Simulation summary

Calculations on YGe2TaO8 (space group I-4m2, No. 119) with DFT (r2SCAN) yield a bulk modulus of 206 GPa.

Calculations on MgLaRu (space group P-62m, No. 189) with DFT (PBEsol) yield a bulk modulus of 77 GPa.